Simulation summary

1. Co<sub>2</sub>Ir<sub>3</sub>Al<sub>5</sub> [C2/m]: r2SCAN volume 13 Å³/atom
2. Zr<sub>4</sub>C<sub>2</sub>PSe [P-6m2]: SevenNet-0 (machine-learned potential) volume 16 Å³/atom